[r²SCAN] ordered Ba0.5Ca0.5 (P6_3/mmc, No. 194): volume = 52.7 Å³ per atom
[PBEsol] AlB3N2As2 (Cmm2, No. 35): volume = 10.6 Å³ per atom
[PET-OMat-S (machine-learned potential)] Ba2CoAuN (P4/mmm, No. 123), at 3 GPa: volume = 23.0 Å³ per atom
[PET-OMAD-S (machine-learned potential)] Ta2WMoC4 (P3m1, No. 156): volume = 10.8 Å³ per atom